Calculated properties

An O atom (bonded to 3 In and 1 Ga; 3.04 Å from the defect) at interstitial H (charge +1; as a hydroxyl; nearest metals In at 2.3 Å, In at 2.5 Å, In at 2.8 Å, In at 2.8 Å and In at 2.8 Å) in amorphous In-Ga oxide (In:Ga = 2:1) was studied in HSE06 on r2SCAN geometries (remark: such values missed their lab check; a learned potential made the glass), where its quadrupole coupling C_Q of ¹⁷O equals -2.67 MHz.
Within DFT-HSE06, a hafnium–magnesium defect pair (Hf$_\text{Si}$–Mg$_\text{Si}$) in β-silicon nitride (charge -1, spin 1/2, about Cs symmetry, nucleus: Si with 4 N at 1.64 to 1.77 Å, 3.43 Å from the atom with the most spin, mean of 2 alike) is found to have a net spin on the atom (in its Voronoi cell) of 0.000 electrons, a net p spin on the atom (in its PAW sphere) of -0.001 electrons and a net d spin on the atom (in its PAW sphere) of 0.001 electrons.
O interstitial near the interfaces of Hf$_{0.5}$Zr$_{0.5}$O$_2$ on SiO$_2$ on Si(001) (1.5 Å into the amorphous SiO2 from interface 2, the first interface of SiO2 with Hf0.5Zr0.5O2, bonded to 1 O + 1 Si at charge 0, bonded to 2 Si at charge -2) was studied in DFT-HSE06 (remark: one site in one model; one charge is only metastable; the defect moves or rebonds away from this site; not converged with the cell's size; its depth differs with its charge; this method missed its lab check; includes rebonding), where its mass-weighted displacement ΔQ between the charge states (-1/-2) equals 16.6 amu^½ Å.
Within HSE06 on r2SCAN geometries, an O atom (bonded to 3 In and 1 Ga at 1.93 to 2.33 Å) in amorphous In-Ga mixed oxide with a molar In-to-Ga ratio of 1:2 (quenched sample no. 7, free of defects) (remark: such values missed their lab check; a learned potential made the glass) is found to have a quadrupole coupling C_Q of ¹⁷O of 2.23 MHz.
aqueous Zr-O scission with OH⁻ as the etching species (Zr(OH)$_3$-OZr(OH)$_3$ cluster for ZrO$_2$) (1 M etchant, +4 explicit H2O, hydrolytic cleavage) was studied in LC-ωPBE-D3(BJ)/SMD//B3LYP-D4 (remark: this method missed its lab check; the change with temperature is unreliable; the metal has fewer neighbors than in many solids, so may react far more easily than its film; the metal may hold too few waters; ωB97M-V's barriers on metals are below measured ones; forms with a further bridge, which can be much lower, were left out), where its log10 of the Eyring rate per bond in s⁻¹ (80 °C, 1 mol/L of etchant) equals 6.2.
cubic niobium nitride (#225) (stretched along [111] with all other stress components relaxed to a constant 8 GPa hydrostatic pressure, stress and strain in excess of their hydrostatic values) was studied in DFT-PBEsol (remark: in r2SCAN the structure is unstable, or nearly so, even before it's strained), where its true tensile stress (at 12.5% tensile strain) equals 22.4 GPa, its true tensile stress (at 15% tensile strain) equals 27.6 GPa, its true tensile stress (at 17.5% tensile strain) equals 34.9 GPa, its true tensile stress (at 20% tensile strain) equals 43.0 GPa, its true tensile stress (at 22.5% tensile strain) equals 51.6 GPa and its true tensile stress (at 25% tensile strain) equals 60.4 GPa.
an added chlorine atom in amorphous Ti$_{37}$Al$_{27}$C$_{36}$ (ensemble average over cells, strongest binding site half occupied when equilibrated with ideal Cl$_2$ gas) was studied in DFT-r2SCAN (remark: not checked against measurements; a site's energy may be too low, if the glass itself settled; a most stable site has a host atom moved to another place, and a lower one may have been missed; the glass itself settled at a site, which makes this unsure; a learned potential made the glass), where its log10 of the gas pressure in bar (25 °C) equals -22.1, its log10 of the gas pressure in bar (100 °C) equals -15.8 and its log10 of the gas pressure in bar (400 °C) equals -4.8.
Within r2SCAN on HSE06 geometries, a tin–zinc defect pair (Sn$_\text{Ga}$–Zn$_\text{Ga}$) in monoclinic IGZO (#10) (Ga and Zn arranged in rows, defect charge +1, total spin 1/2, approximate point group C1) is found to have a net spin on all the Ga atoms of -0.01 electrons, a net spin on all the In atoms of -0.01 electrons, a net spin on all the O atoms of 0.95 electrons, a net spin on all the Sn atoms of 0.00 electrons and a net spin on all the Zn atoms of 0.07 electrons.
Ar on Ru's site near Ru on Al's site in RuAl (Pm-3m) was studied in DFT-r2SCAN (remark: it's magnetic in only some functionals), where its relaxation volume (216-site supercell) equals 13.8 Å³, its distance from the defect atom to the nearest Al atom equals 2.62 Å and its Bader charge of the Ar defect atom equals -0.27 e.
A nitrogen–vacancy defect pair (N$_\text{O}$–V$_\text{Mg}$) in cubic magnesium oxide (#225) (charge +1, spin 1, about Cs symmetry, nucleus: Mg with 6 O at 2.03 to 2.26 Å, 2.81 Å from the atom with the most spin, mean of 2 alike) was studied in PBEsol on HSE06 geometries (remark: the isotropic part lacks core polarization), where its isotropic ²⁵Mg hyperfine coupling a equals -1.50 MHz and its axial ²⁵Mg hyperfine coupling b (A∥ = a + 2b) equals -0.29 MHz.
Ca/Nb co-substituted Pca2₁ ZrO$_2$ (Ca on 6.25% of cation sites, Nb on 12.5% of cation sites) (unstressed, disorder represented by a single Zr$_{26}$Nb$_4$Ca$_2$O$_{64}$ quasirandom cell) was studied in DFT-PBEsol (remark: not checked against measurements), where its Hill bulk modulus equals 194 GPa and its Hill shear modulus equals 93 GPa.
An indium–lutetium defect pair (In$_\text{Hf}$–Lu$_\text{Hf}$) in m-hafnium oxide (charge -1, spin 1/2, about C1 symmetry, nucleus: O with 2 Hf at 2.01 to 2.03 Å and 1 Lu at 2.25 Å, 2.79 Å from the atom with the most spin) was studied in r2SCAN on HSE06 geometries (remark: this charge is never the stable one), where its quadrupole coupling eQVzz/h of ¹⁷O equals 1.19 MHz and its net spin on the atom (in its Voronoi cell) equals 0.041 electrons.
A scandium–vacancy defect pair (Sc$_\text{Hf}$–V$_\text{O}$) in ordered Hf$_{0.5}$Zr$_{0.5}$O$_2$ (#7) (polar orthorhombic phase, Hf and Zr in alternate (001) planes, charge +2, spin 1/2, on the O site with 2 Hf and 1 Zr at a mean 2.11 Å, about C1 symmetry, nucleus: Zr with 7 O at 2.09 to 2.22 Å, 2.17 Å from the atom with the most spin) was studied in PBEsol on HSE06 geometries (remark: the isotropic part is numerically unsure by about 3 MHz; the isotropic part lacks core polarization), where its isotropic ⁹¹Zr hyperfine coupling a equals 8.79 MHz.
Within HSE06-D3(BJ)//r2SCAN+rVV10, the etch step (*Ge)3Ge(OCH3) + H2O(g) → (*Ge)2Ge(OCH3)(OH) + *GeH (H2O breaking the Ge-Ge back bond) on Ge(111) with a monolayer of H (one on each outermost Ge atom) (lateral cell size: 1.25 nm²) (remark: not checked against measurements) is found to have an adsorption energy before reaction (negative if bound) of -0.34 eV and a reaction energy (from the separated reactants to the product) of 0.90 eV.
A scandium-on-hafnium substitution in cubic hafnium carbide (#225) was studied in optB86b-vdW on r2SCAN geometries (remark: not checked against measurements), where its solution energy (against bulk Sc and bulk Hf) equals 0.98 eV.
Ag on Zn's site next to interstitial Li in wurtzite ZnO (P63mc) (charge 0, Cs symmetry, local vibrational mode: the 4th highest of 6, in a phonon gap) was studied in DFT-r2SCAN (remark: its lab check passed, but had no case like this), where its harmonic wavenumber equals 355 cm-1 and its harmonic wavenumber (¹⁸O in place of ¹⁶O at a nearby O) equals 351 cm-1.
Within r2SCAN-D4/SMD//B3LYP-D4, Si-Si scission by OH⁻(aq) (Si model cluster: SiH(SiH$_3$)$_2$-SiH$_3$) (plus 2 explicit H2O, etchant conc. 1 M, proceeding associatively) (remark: this method missed its lab check; the change with temperature is unreliable) is found to have a log10 of the Eyring rate per bond in s⁻¹ (80 °C, 1 mol/L of etchant) of 4.0.
Within DFT (LDA), wurtzite-type ZnO with cadmium substituted on 8.33% of the cation sites ((0001) film, biaxial strain ε = +3%, one Zn$_{44}$Cd$_4$O$_{48}$ quasirandom cell, no domain walls) (remark: not checked against measurements) is found to have a piezoelectric constant e33 of 1.85 C/m², a piezoelectric constant e31 of -0.44 C/m², a piezoelectric constant e15 of -0.43 C/m² and a piezoelectric constant e31,f of a clamped film of -1.69 C/m².
the one-electron reduction of [WF$_4$(OH)(H$_2$O)] to [WF$_4$(H$_2$O)$_2$] in water with uptake of one H⁺ was studied in r2SCAN-D4/SMD//B3LYP-D4 with no outer waters (remark: the same calculation in ωB97M-V/SMD missed its lab check; the method's mean absolute error on like measurements is 0.26 V), where its standard reduction potential vs SHE equals -0.61 V.
Within DFT (LDA), a bilayer of GaSe-type GaInS2 (S-In-Ga-S from the bottom) on GaSe in AbbA CbbC stacking (site letters run upward, cations lowercase and anions uppercase, layers constrained to equal in-plane lattice constants) (remark: not checked against measurements) is found to have a valence band maximum relative to the vacuum above of -5.541 eV and a conduction band minimum relative to the vacuum above of -4.360 eV.
An O atom (neighbours In at 2.06 Å (which has 5 O), In at 2.18 Å (6 O), In at 2.19 Å (5 O), In at 2.25 Å (5 O); 2.39 Å from the defect) at an O vacancy holding two H (charge 0; as two H on metals; the missing O was bonded to 4 In; nearest metals In at 1.9 Å, In at 2.1 Å, In at 2.4 Å, In at 2.6 Å and In at 3.4 Å) in amorphous In-Zn mixed oxide with a molar In-to-Zn ratio of 2:1 was studied in r2SCAN ΔSCF (remark: not checked against measurements; a learned potential made the glass), where its core-level O 1s binding-energy shift (relative to its element's mean in the defect-free film) equals 0.31 eV.
Within r2SCAN ΔSCF on r2SCAN+rVV10 geometries, a C atom (in a molecule with no bond to the surface; bonded to 3 H and C; one of 3 alike) of intact adsorbed NEt3 on bare Cu(111) (coverage 1.14 per nm²) (remark: its lab check passed, but had no case like this; the hole is probably overscreened in this small cell; a charge-transfer final state, so the main line may lie higher) is found to have a core-level C 1s binding energy (from the Fermi level, calibrated to one measured line) of 284.93 eV.
The H interstitial at a ⟨100⟩ edge dislocation in cubic tantalum (#229) (b = ⟨100⟩, line direction ⟨011⟩, slip plane (011), defect spacing of 9.3 Å along the line) was studied in DFT-PBEsol (remark: the same calculation in r2SCAN missed its lab check), where its binding energy to the dislocation (positive if they attract) equals 0.29 eV.
Within RPBE//rev-vdW-DF2, the reaction SiH3CH3* → SiH2CH3* + H* on Co/Si-terminated CoSi(100) precovered with 0.6 iPr-dad per nm² (1.56 nm² cell, iPr-dad: 1,4-diisopropyl-1,4-diazabutadiene) is found to have a reverse activation barrier from the separately adsorbed products of 0.59 eV and an energy of the transition state relative to the gas-phase reactant of -0.15 eV.